r²SCAN+U gives PbNiO3 [R3c] a maximum local magnetic moment of 1.67 μB, a magnetization of 0.00 T and an energy of the lowest non-ferromagnetic order relative to the ferromagnetic state of -45 meV per magnetic atom. r2SCAN predicts that CoZn3 [P63/mmc] has a maximum local magnetic moment of 1.50 μB, a magnetization of 0.00 T, a magnitude of the spin polarization at the Fermi level of 0.00 % and an energy of the lowest non-ferromagnetic order relative to the ferromagnetic state of -68 meV per magnetic atom.